Simulation summary

Ge6 Pb3 Si8 Sn3 (space group Pm, no. 6) by TPSS (remark: doubtful: it includes the strain energy of another functional's geometry) → mixing energy relative to Sn3Ge3Si4 and Pb3Ge3Si4 in the Cm structure 2.253 meV atom⁻¹